In at the Cu(111)/TaN(0001) coincidence interface with Ta-terminated WC-type TaN (most stable interstitial site that displaces no host atom, one solute atom per 0.66 nm², matched at 4:3 surface cells, rotated by 30°, TaN strained by -0.6% and -0.6%) was studied in r²SCAN (remark: not checked against measurements; an idealized interface, with no sites tried inside the TaN), where its segregation energy from substitutional solution in bulk copper (negative when the solute is bound) equals 1.22 eV.
Within RPBE, the fcc Cu Σ27(115)[11̄0] symmetric tilt grain boundary with a solute Pd atom (areal solute density 1/1.00 nm⁻²) (remark: the same calculation in r2SCAN missed its lab check) is found to have an E_seg,min (from a bulk Cu substitutional site, negative if bound) of -0.23 eV.
Ti at the Cu(111)/Al-terminated wurtzite AlN(0001) coincidence interface (area per solute 0.72 nm², supercell with 13:9 surface cells, rotation angle 13.9°, in-plane strains in AlN of -2.2% and -2.2%) was studied in r²SCAN (remark: not checked against measurements; an idealized interface, with no sites tried inside the AlN), where its E_seg,min (from a bulk Cu substitutional site, negative if bound) equals -0.32 eV.
Within RPBE+D4, Sn at the coincidence interface of Cu(111) with two sheets of 2H-MoS2 (area per solute 1.04 nm², supercell with 19:12 surface cells, rotation angle 6.6°, in-plane strains in MoS₂ of -0.2% and -0.2%) (remark: not checked against measurements; an idealized interface, with no sites tried inside the MoS2) is found to have an E_seg,min (from a bulk Cu substitutional site, negative if bound) of 0.01 eV.
Within r2SCAN+rVV10, Ge at the coincidence interface of Cu(111) with two sheets of graphene (most open Cu site, substitutional, solute density 1 per 0.66 nm², matching ratio 12:13 surface cells, θ = 16.1°, graphene strain of -1.5% and -1.5%) (remark: not checked against measurements; an idealized interface, with no sites tried inside the graphene) is found to have a segregation energy from substitutional solution in bulk copper (negative when the solute is bound) of -0.74 eV.
Ir at the Cu(111)/β-Si₃N₄(0001) coincidence interface (area per solute 0.50 nm², supercell with 9:1 surface cells, rotation angle 0°, in-plane strains in Si₃N₄ of -0.3% and -0.3%) was studied in GGA-PBEsol (remark: not checked against measurements; an idealized interface, with no sites tried inside the Si3N4), where its E_seg,min (from a bulk Cu substitutional site, negative if bound) equals -0.30 eV.
Within r²SCAN, F at the coincidence-lattice interface between Cu(111) and Si-terminated 3C-SiC(111) (ground-state interstitial site, one solute per 0.72 nm² of interface, 13:9 surface-cell match, rotation angle 13.9°, SiC under -1.4% and -1.4% in-plane strain) (remark: not checked against measurements; an idealized interface, with no sites tried inside the SiC) is found to have a segregation energy from substitutional solution in bulk copper (negative when the solute is bound) of -1.39 eV.
Cl at the coincidence boundary between Cu (111) and W (110) (solute substituted into the most open Cu site, one per 1.11 nm², 10:8 surface cells matched, rotation angle 5.3°, W strains -0.3% and -2.3%) was studied in r²SCAN (remark: not checked against measurements; an idealized interface, with no sites tried inside the W), where its segregation energy from substitutional solution in bulk copper (negative when the solute is bound) equals -0.02 eV.
Ag at the coincidence interface of Cu(111) with Mo(110) (substituting on the most open Cu site, one solute atom per 1.11 nm², matched at 10:8 surface cells, rotated by 5.3°, Mo strained by 0.3% and -1.7%) was studied in r²SCAN (remark: not checked against measurements; an idealized interface, with no sites tried inside the Mo), where its segregation energy from substitutional solution in bulk copper (negative when the solute is bound) equals 0.00 eV.
Within r²SCAN, Se at the coincidence interface of Cu(111) with bcc Ta(110) (on the most compressed Cu site, 1 solute/0.78 nm², 14:10 surface cells, twisted by 10.2°, Ta strained by 3.1% and -2.7% in plane) (remark: not checked against measurements; an idealized interface, with no sites tried inside the Ta) is found to have a segregation energy from substitutional solution in bulk copper (negative when the solute is bound) of 0.01 eV.
Within GGA-PBEsol, Br at the coincidence boundary between Cu (111) and Ru (0001) (one solute per 0.72 nm² of interface, lattice-matched at 13:12 surface cells with a 16.1° twist, mismatch strain of -2.7% and -2.7% taken up by Ru) (remark: not checked against measurements; an idealized interface, with no sites tried inside the Ru) is found to have an E_seg,min (from a bulk Cu substitutional site, negative if bound) of -0.42 eV.
Cl at the Cu(111)/α-Al₂O₃(0001) coincidence interface with O-terminated α-Al₂O₃ (area per solute 0.72 nm², supercell with 13:4 surface cells, rotation angle 13.9°, in-plane strains in Al₂O₃ of -4.2% and -4.2%) was studied in r²SCAN (remark: not checked against measurements; an idealized interface, with no sites tried inside the Al2O3; the host has moments that may be an artifact), where its E_seg,min (from a bulk Cu substitutional site, negative if bound) equals -0.73 eV.